With one-shot HSE06 on r²SCAN+rVV10 orbitals and geometries, we obtain for an unsupported (101) nanosheet comprising 6 cationic layers of orthorhombic Pca21-Hf0.5Zr0.5O2 (Ps along c, interleaved Hf and Zr atomic layers, each surface carrying 3 H2O and the positive one donating 1 H⁺ to the negative one, counts per 37 Å² cell) (remark: not checked against measurements) a surface formation energy (mean of both faces, relative to the crystal and free H2O at 0 K) of 0.0 J/m², an energy measured from the monoclinic (P21/c) bulk and a reservoir of free H2O at 0 K of 54.0 meV per cation, a bulk energy of the parent phase with respect to monoclinic P21/c bulk of 66.1 meV per cation and an energy change per cell on H2O uptake, relative to the bare film (negative if favourable) of -7.985 eV.
With HSE06 on r²SCAN+rVV10 geometries, we obtain for an unsupported (101) slab of rutile TiO2 (space group P42/mnm) containing 2 cation layers (pristine surface) (remark: not checked against measurements) a surface formation energy (mean of both faces) of 1.0 J/m² and a magnitude of the vacuum-level offset between the two faces of 0.00 eV.
Calculations on the 6-cation-layer free-standing (10-10) slab of hexagonal wurtzite AlN (P63mc) (biaxial strain ε = -2%, bare surfaces) with r²SCAN+rVV10 (remark: not checked against measurements) yield a surface formation energy (mean of both faces, relative to the equally strained crystal) of 2.8 J/m², an energy relative to the bulk wurtzite (P63mc) phase without strain of 458.3 meV per cation, an energy of the equally strained crystal that it was cut from relative to the bulk wurtzite (P63mc) phase without strain of 22.9 meV per cation and a magnitude of the vacuum-level offset between the two faces of 0.00 eV.
With r²SCAN+rVV10, we obtain for a substrate-free HfO2 film 3 cation layers thick, cut parallel to the (111) plane of the monoclinic P21/c crystal (pristine surface) (remark: not checked against measurements) a surface formation energy (mean of both faces) of 1.7 J/m², an energy measured from that of the bulk P21/c monoclinic structure of 861.9 meV per cation and a magnitude of the vacuum-level offset between the two faces of 0.00 eV.
With RPBE on rescaled PBEsol geometries, we obtain for the (5 -1 1) facet of Ir (Fm-3m) (stepped surface with (100) terraces, unreconstructed) (remark: not checked against measurements) a surface formation energy of 2.6 J/m².
With r²SCAN+rVV10//rev-vdW-DF2, we obtain for the CoSi2 (110) surface (Fm-3m) (remark: not checked against measurements) a surface formation energy of 2.2 J/m².
Calculations on the NiAl (401) surface (Pm-3m) (unreconstructed, vicinal to Al-terminated (100), second most stable step-edge termination (PBEsol, mid-range chemical potentials), lowest-coordinated atom 6-fold Al, excess of 0.5 Al atoms per period relative to bulk plus terraces) with DFT-PBEsol (remark: not checked against measurements; may include a rearrangement that the flat terrace's cell can't make) yield a surface formation energy (chemical potentials midway between the pure elements' limits) of 2.4 J/m².
Calculations on a free-standing (101) film of 6 cation layers cut from polar orthorhombic (Pca21) ZrO2 (polar axis c, with 3 H2O taken up on each face and 1 × (H⁺ taken off on the positive face and H⁺ added on the negative face) per 37 Å² cell) with r²SCAN+rVV10 (remark: not checked against measurements) yield a surface formation energy (mean of both faces, relative to the crystal and free H2O at 0 K) of -0.1 J/m², an energy measured from the monoclinic (P21/c) bulk and a reservoir of free H2O at 0 K of -4.5 meV per cation, a bulk energy of the parent phase with respect to monoclinic P21/c bulk of 34.8 meV per cation and an energy change per cell on H2O uptake, relative to the bare film (negative if favourable) of -9.978 eV.
With optB88-vdW//rev-vdW-DF2, we obtain for the CuAl2 (211) surface (I4/mcm) (outer planes as cut: Al/Al/Al/Al at depths of 0.0/0.3/0.4/0.7 Å, axes: 6.0 × 6.0 × 4.9 Å) (remark: not checked against measurements) a surface formation energy (at mid-range chemical potentials) of 1.1 J/m².
With r²SCAN+rVV10//rev-vdW-DF2, we obtain for the (111) surface of ScSi (Cmcm) (outer planes as cut: Si/Sc/Sc/Si at depths of 0.0/0.1/0.7/0.9 Å, axes: 4.0 × 9.9 × 3.7 Å) (remark: not checked against measurements) a surface formation energy of 1.5 J/m².
With optB88-vdW//rev-vdW-DF2, we obtain for the RhSi (100) surface (Pnma) (outer planes as cut: Rh2/Si/Si/Rh2 at depths of 0.0/1.0/1.8/2.8 Å, axes: 5.6 × 3.1 × 6.4 Å) (remark: not checked against measurements) a surface formation energy (at mid-range chemical potentials) of 2.8 J/m².
Calculations on an unsupported (001) slab of rutile SnO2 (space group P42/mnm) containing 11 cation layers (pristine surface) with PBEsol on r²SCAN+rVV10 geometries (remark: not checked against measurements) yield a surface formation energy (mean of both faces) of 2.0 J/m², an energy relative to bulk rutile (P42/mnm) of 508.4 meV per cation and a magnitude of the vacuum-level offset between the two faces of 0.00 eV.
Calculations on an unsupported (101) slab of rutile GeO2 (space group P42/mnm) containing 6 cation layers (double-sided adsorption, 2 HCl per side per (2×1) cell of 46 Å²) with PBEsol on r²SCAN+rVV10 geometries (remark: not checked against measurements) yield a surface formation energy (mean of both faces, relative to the crystal and free HCl at 0 K) of 0.6 J/m², an E − E(bulk P42/mnm rutile + free HCl) at 0 K of 141.4 meV per cation and a reaction energy per HCl taken up by the bare film (negative if exothermic) of -1.475 eV.
With rev-vdW-DF2, we obtain for the WSi2 (110) surface (I4/mmm) (axes: 3.2 × 3.2 × 7.9 Å) (remark: not checked against measurements) a surface formation energy of 2.5 J/m².
Calculations on the HfSi (100) surface (Pnma) (outer planes as cut: Si/Hf/Hf/Si at depths of 0.0/0.9/1.9/2.8 Å, axes: 6.9 × 3.8 × 5.2 Å) with rev-vdW-DF2 (remark: not checked against measurements) yield a surface formation energy of 2.7 J/m².
Calculations on free-standing rs-MgO(110) (bulk space group Fm-3m, thickness of 10 cation layers) (biaxial strain ε = -2%, bare surfaces) with one-shot HSE06 on r²SCAN+rVV10 orbitals and geometries (remark: not checked against measurements) yield a surface formation energy (mean of both faces, relative to the equally strained crystal) of 2.5 J/m², an energy relative to the bulk rock salt (Fm-3m) phase without strain of 390 meV per cation and an energy of the equally strained crystal that it was cut from relative to the bulk rock salt (Fm-3m) phase without strain of 25.4 meV per cation.